{"formula": "α-cristobalite SiO2(101) with 4.9 single silanols per nm²", "case": "gain peak (mostly the antisymmetric C-H stretch of CH3 bonded to O) in the infrared difference spectrum (after less before, reacting groups only, field normal to the surface, 20 cm-1 line width) of the step O-H* + Si(nPr)(OMe)3 → O-Si(OMe)3* + C3H8, 1.6 nm² cell", "xc": "r²SCAN+rVV10", "remark": "such values missed their lab check in r2SCAN+rVV10; the product may have lower forms", "ν̃_harm [1/cm]": 3110}